A Mg substitutional on B (MgB) in zinc blende BN (charge 0, spin 1/2, about C3v symmetry, nucleus: B with 4 N at 1.50 to 1.59 Å, 3.23 Å from the atom with the most spin, mean of 6 alike) was studied in DD-PBE0 on HSE06 geometries, where its a_iso(¹¹B) equals -1.82 MHz, its A_dip(¹¹B) (A∥ = A_iso + 2A_dip) equals 0.37 MHz and its ∫(ρ↑ − ρ↓) dV over the atom's Voronoi cell equals -0.001 electrons.
A Ga atom (bonded to 4 O; 3.12 Å from the defect) at an O vacancy (charge +2; the missing O was bonded to 3 Ga; nearest metals Ga at 2.0 Å, Ga at 2.5 Å, Ga at 3.1 Å, Ga at 3.5 Å and Ga at 3.5 Å) in amorphous Ga-Zn-O with Ga:Zn = 2:1 was studied in r2SCAN (remark: not checked against measurements; a learned potential made the glass; without the cell's charged background, about 0.2 eV higher per unit of positive charge; with the core hole its sign may differ), where its initial-state chemical shift of the Ga 1s binding energy from its mean in the defect-free film equals 0.60 eV and its initial-state contribution to the Ga 1s binding energy shift, referenced to the same atom with no defect present equals 0.16 eV.
Within RPBE on r2SCAN geometries, interstitial Ta in amorphous Ta₂N (geometry-optimized from the largest cavities, site average) (remark: not checked against measurements; a learned potential made the glass; the glass settled further at some sites) is found to have a solution energy referenced to bulk Ta of 0.25 eV.
GeTe (R3m) (polar rhombohedral structure, [2-1-13] uniaxial tension, remaining stresses fully relaxed) was studied in HSE06 on r2SCAN geometries (remark: the same calculation in r2SCAN missed its lab check; a rough estimate, from a coarse k-mesh; the functionals may not fail in the same way), where its tensile σ_ideal (estimated at r2SCAN ε_peak) equals 1.67 GPa.
The Li–Li complex (Li_Zn–Liᵢ) in OZn (q = 0) was studied in r2SCAN, where its mean Bader charge on 2 O atoms at 1.7 Å from the defect centre equals -1.34 e, its mean Bader charge on 2 O atoms at 2.3 Å from the defect centre equals -1.31 e, its Bader atomic charge at a single O site (distance to defect centre: 3.0 Å) equals -1.31 e, its mean Bader charge on 4 Zn atoms at 3.1 Å from the defect centre equals 1.25 e, its mean Bader charge on 5 Zn atoms at 3.4 Å from the defect centre equals 1.26 e and its Bader atomic charge at a single O site (distance to defect centre: 3.6 Å) equals -1.29 e.
A Zn atom (neighbours O at 1.96, 1.99, 2.04 and 2.07 Å; nearest metal Ga at 2.62 Å; 3.15 Å from the defect) at an O vacancy holding one H (charge 0; as H on metal; the missing O was bonded to 3 In; nearest metals In at 2.0 Å, In at 2.1 Å, Ga at 2.4 Å, In at 2.6 Å and Ga at 3.1 Å) in amorphous InGaZnO_x (In/Ga/Zn molar ratio 2/3/1) was studied in LAK on r2SCAN geometries (remark: not checked against measurements; a learned potential made the glass; it may ionize in a larger cell; the isotropic part lacks core polarization; this form is never the stable one in HSE06), where its isotropic ⁶⁷Zn hyperfine coupling constant equals 46.0 MHz, its principal value of A(⁶⁷Zn) with the smallest magnitude equals 35.3 MHz, its principal value of A(⁶⁷Zn) with the second-largest magnitude equals 42.0 MHz and its ⁶⁷Zn hyperfine principal value (largest in magnitude) equals 60.7 MHz.
one Al adatom on the S-terminated face of free-standing Janus WSSe monolayer (2H phase) was studied in dielectric-dependent range-separated hybrid r2SCAN (remark: depends on the cell's size; a charge is only barely stable; such values missed their lab check), where its acceptor level (1-/0) above Ev equals 2.75 eV, its acceptor level (1-/0) below Ec equals 0.01 eV and its absolute (0/-1) transition level (vacuum level = 0) equals -3.36 eV.
Ge (Fd-3m) with Mg on 3.12% of the Ge sites (1.4×10²¹ cm⁻³) (periodic array of neutral dopants, at the undoped r2SCAN lattice, no spin-orbit coupling, conduction band edge taken at L) was studied in HSE06 on r2SCAN geometries (remark: this method missed its lab check), where its Burstein–Moss shift ΔEBM (undoped host, rigid bands, same hole concentration) equals 1.288 eV, its m_opt (pristine host, rigid-band model, equal hole density) equals 0.357 m₀ and its unscreened plasmon energy of the undoped host at matched hole density in the rigid-band approximation (RBA) equals 3.25 eV.
Within r2SCAN with semicore states, a Zn atom (bonded to 4 O at 1.92 to 2.04 Å) in amorphous In-Zn-O with In:Zn = 2:1 (quenched sample no. 5, free of defects) (remark: such values missed their lab check; a learned potential made the glass) is found to have a ⁶⁷Zn quadrupole coupling constant (C_Q) of 18.7 MHz.
Within RPBE, substitutional Mg–V_Ru pair diffusion along the Σ3 (112)[1-10] symmetric tilt grain boundary in CsCl-type RuAl (remark: not checked against measurements) is found to have a migration barrier along [1-10] of 2.43 eV, a migration barrier along [11-1] of 3.44 eV, a lowest-direction migration energy relative to bulk of 0.24 eV and a migration barrier in the easiest direction minus the bulk's, plus the segregation energy of -0.67 eV.
Within RPBE, fcc Ir Σ11 (113)[1-10] symmetric tilt grain boundary containing Ge solute (1 solute atom per 0.86 nm²) (remark: only its sign in r2SCAN was checked against measurements) is found to have a Rice-Wang change in work of separation per solute atom, solute left in its as-cleaved position (negative if embrittling) of -1.43 eV.
The Mg–N complex (MgAl–NO) in alpha-Al₂O₃ (R-3c) (charge +2, atom: N with 2 O at 1.49 to 1.50 Å, 2 Al at 2.09 to 2.20 Å and 1 Mg at 2.13 Å, part of the defect) was studied in r2SCAN ΔSCF (remark: such values missed their lab check), where its N 1s core-level binding energy shift relative to substitutional N on the O site in charge state -1 equals 8.25 eV, its initial-state component of the N 1s XPS chemical shift, referenced to nitrogen substituting for oxygen in the -1 charge state equals 8.44 eV and its final-state component of the N 1s CLS (vs. N_O with q = -1) equals -0.19 eV.
wurtzite GaN alloyed with Zn and Ti at 16.7% and 16.7% of the cation sites, respectively (biaxially strained (-2%) (0001) film, single Ga₃₂Zn₈Ti₈N₄₈ SQS, coherent polarization reversal through the layered hexagonal phase) was studied in r2SCAN+rVV10, where its average volume per cation in the transition-state structure equals 22.26 Å³, its (c/a)_TS equals 1.652 and its calculated band gap (at the transition state) equals 1.6 eV.
Within HSE06, a Cr substitutional on Zr (CrZr) in O₃PbZr (Pbam) (remark: a charge may not be stable; a further charge may be stable; this method missed its lab check) is found to have a most positive thermodynamically stable charge state of 2 e and a lowest stable charge state q of -4 e.
An F atom (in C5H4F3O2, which has no bond to the surface; bonded to C; one of 3 alike) of reacted trifluoroacetylacetone (enol) (split into C5H4F3O2 (with no bond to the surface) and H (on N)) on β-Si₃N₄(0001) surface with 6.0 NH₂ and 6.0 NH groups per nm² (coverage 0.67 × 10¹⁴ cm⁻²) was studied in r2SCAN on r2SCAN+rVV10 geometries (remark: other products may be lower), where its Q_Bader of F (ground state) equals -0.68 e, its QTAIM charge of F in the presence of the core hole, including the hole's charge equals 0.05 e, its adsorbate Bader electron gain in the core-hole state (overstates charge transfer) equals 0.05 and its range (max − min) of F 1s shifts over like atoms in the initial-state approximation equals 0.06 eV.
Within r2SCAN, interstitial Pd in Cu2O (Pn-3m) (in the lowest form on its migration path) (remark: a rival form or path lies close; not checked against measurements) is found to have an Ω_rel at q = 0 of 7.1 Å³.